Calculated properties

| compound | space group | functional | mean free path of electrons at 300 K [nm] |
|---|---|---|---|
| rhombohedral RbCu2Si | R-3m | phonons alone in PBEsol, at 300 K | 7.6 |
| hexagonal Sc2PbTe | P-6m2 | phonons alone in PBEsol, at 300 K | 6.3 |
| orthorhombic NbPS | Immm | phonons alone in PBEsol, at 300 K | 2.0 |
| tetragonal MgRhH | P4/mmm | phonons alone in PBEsol, at 300 K | 24.0 |
| tetragonal ScSbTe | P4/nmm | phonons alone in r2SCAN, at 300 K | 14.9 |
| Pd2CuBe | Fm-3m | phonons alone in PBEsol, at 300 K | 37.1 |
| rhombohedral Ca2Pd3Ga | R-3m | phonons alone in PBEsol, at 300 K | 11.9 |
| tetragonal MgPd2Be | P4/mmm | phonons alone in PBEsol, at 300 K | 25.7 |
| NaBa2O | Cmme | phonons alone in PBEsol, at 300 K | 14.1 |
| hexagonal TaNbB4 | P6/mmm | phonons alone in PBEsol, at 300 K | 7.2 |
| tetragonal LiPt2Ga | I4/mmm | phonons alone in PBEsol, at 300 K | 33.3 |
| Sc2H3 | Pn-3m | phonons alone in PBEsol, at 300 K | 5.1 |
| NaNiCuP2 | I-4m2 | phonons alone in PBEsol, at 300 K | 10.3 |
| tetragonal LiThSb2 | P4/nmm | phonons alone in PBEsol, at 300 K | 12.6 |
| tetragonal LuNiZnIn4 | P4/mmm | phonons alone in PBEsol, at 300 K | 13.5 |
| hexagonal PbNbSe2 | P-6m2 | phonons alone in r2SCAN, at 300 K | 6.7 |
| trigonal CaLu2PbPo2 | P-3m1 | phonons alone in PBEsol, at 300 K | 17.6 |
| tetragonal RaPd2P2 | P4/mmm | phonons alone in r2SCAN, at 300 K | 12.2 |
| tetragonal ScCoGeH | P4/nmm | phonons alone in PBEsol, at 300 K | 5.6 |
| hexagonal niobium nitride | P-62m | phonons alone in PBEsol, at 300 K | 22.9 |
| hexagonal strontium digallide | P6/mmm | phonons alone in PBEsol, at 300 K | 6.8 |
| cubic Ca2MgCd | Fm-3m | phonons alone in PBEsol, at 300 K | 9.3 |
| hexagonal Nb2CN | P-6m2 | phonons alone in PBEsol, at 300 K | 6.0 |
| Cs2PtHgCd | Immm | phonons alone in PBEsol, at 300 K | 10.3 |